{"formula": "ordered LiYI2.5Br1.5", "sg": "Cm", "xc": "PET-MAD-S 1.6+D3(BJ) (machine-learned potential)", "bulk modulus K [GPa]": 14}
{"formula": "AgGa2Pt2", "sg": "P4/mbm", "xc": "r2SCAN", "electronic DOS in a window of about ±0.4 eV centered on the Fermi energy [states/eV per atom]": 0.219}
{"formula": "O4TiV", "sg": "I4_1md", "xc": "GAM", "remark": "doubtful: it includes the strain energy of another functional's geometry", "mixing energy relative to VO2 and TiO2 in the Pnnm structure [meV per atom]": 13.64}
{"formula": "HgPb2S3 (100)", "sg": "C2/m", "case": "film thickness 18.0 Å", "xc": "SCAN+rVV10", "computed minimum direct energy gap [eV]": 1.024}
{"formula": "lutetium digermanate", "sg": "C2/m", "case": "neutral v_Ge, supercell of 33 atoms", "xc": "r2SCAN-L", "cell spin magnetic moment [μB]": 4, "highest spin moment of any atom [μB]": 0.754}
{"formula": "La3Pt2NiSn3", "case": "(10-10) film, about 13 Å thick (on the ordered crystal's own axes)", "xc": "rVV10", "computed band gap [eV]": 0.00}
{"formula": "AsBaPt2Sb (010)", "sg": "P2_1/m", "case": "film thickness 9.3 Å", "xc": "PBEsol", "computed band gap [eV]": 0.00}
{"formula": "LaMg2", "sg": "P6_3/mmc", "case": "neutral La_Mg (site 2 of 2), supercell of 36 atoms", "xc": "r2SCAN", "average outward relaxation of the first-neighbor shell around the defect [angstrom]": 0.119, "maximum host-atom displacement Δr_max [angstrom]": 0.186}
{"formula": "PtS9SeSn4", "sg": "Cm", "case": "nanosheet, thickness 1 layer", "xc": "rVV10", "remark": "doubtful", "electron affinity (EA) [eV]": 5.27}
{"formula": "ordered W0.2Mo0.8S0.8Se1.2", "case": "nanosheet", "xc": "TASK", "remark": "doubtful", "valence band maximum below the vacuum level [eV]": 5.77}
{"formula": "Al2Cu3Ti (10-10)", "sg": "P6_3/mmc", "case": "film thickness 7.1 Å", "xc": "LDA", "remark": "doubtful: it includes the strain energy of another functional's geometry", "specific surface energy [J/m²]": 2.13}
{"formula": "CdKO2Rb", "sg": "I4mm", "xc": "WC", "remark": "doubtful: it includes the strain energy of another functional's geometry", "formation enthalpy [eV per atom]": -1.20}
{"formula": "AgAlSe2", "sg": "R-3m", "case": "(10-10) surface, 6.4 Å film", "xc": "WC", "remark": "doubtful: it includes the strain energy of another functional's geometry", "specific surface energy [J/m²]": 0.24}
{"formula": "BaTeS3", "sg": "Pnma", "case": "(001) surface, 11.0 Å film", "xc": "HSE06", "mean nearest-neighbour distance [angstrom]": 2.527, "film thickness t from the outermost nuclear positions [angstrom]": 9.844, "shortest interatomic distance d_min [angstrom]": 2.344}
{"formula": "wurtz-stannite Cu2MgS4Si", "case": "Rh_Cu, 1 in every 8 substituted", "xc": "rMS-RPBEl", "cell spin magnetic moment [μB]": 2, "highest spin moment of any atom [μB]": 1.222}
{"formula": "manganese aluminum", "case": "thin film exposing the (100) face, ~8 Å thick, indexed on the ordered crystal's axes", "xc": "r2SCAN", "remark": "doubtful", "WF [eV]": 4.65}
{"formula": "Au2Sn3 (10-11)", "sg": "R-3c", "case": "film thickness 8.8 Å", "xc": "HSEsol+SOC", "remark": "doubtful: it includes the strain energy of another functional's geometry", "specific surface energy [J/m²]": 0.57}
{"formula": "AlCa4Zn (110)", "sg": "P4/mmm", "case": "film thickness 10.4 Å", "xc": "HSE06", "computed band gap [eV]": 0.00}
{"formula": "ordered Sc0.5Ga0.5N", "sg": "R-3m", "xc": "GW (G0W0@PBE)", "computed largest gap near EF [eV]": 2.485, "computed HOMO-LUMO energy gap ΔEHL [eV]": 2.485}
{"formula": "MgZrSe2", "sg": "P63/mmc", "xc": "SevenNet-l3i5+D3(BJ) (machine-learned potential)", "bulk modulus K [GPa]": 91}
{"formula": "PtS4Ti", "sg": "P-3m1", "xc": "EV93", "computed largest gap near EF [eV]": 0.225, "computed HOMO-LUMO energy gap ΔEHL [eV]": 0.225}
{"formula": "Sn4Sr", "sg": "C2/c", "case": "Pb_Sn (11-fold site), 1 in every 24 substituted", "xc": "LDA", "electronic DOS in a window of about ±0.4 eV centered on the Fermi energy [states/eV per atom]": 0.488}
{"formula": "Cu2Ga3Sc3", "sg": "Cmcm", "case": "Hf_Sc (next to 4 Cu, 7 Ga and 4 Sc), 1 in every 18 substituted", "xc": "r2SCAN", "substitution energy E_sub [eV]": 0.37}
{"formula": "ordered Ta0.5Nb0.5C", "sg": "P-6m2", "case": "neutral N_i, vs. pure elements, 32 atoms/cell", "xc": "PBEsol", "remark": "doubtful", "formation energy E_f [eV]": 1.47}